| Formula | Symmetry | Method | Cell volume per atom [Å3/atom] |
|---|---|---|---|
| tetragonal Rb₃Ca₂Cl₇ | #139 | MACE-MPA-0 (machine-learned potential) | 33 |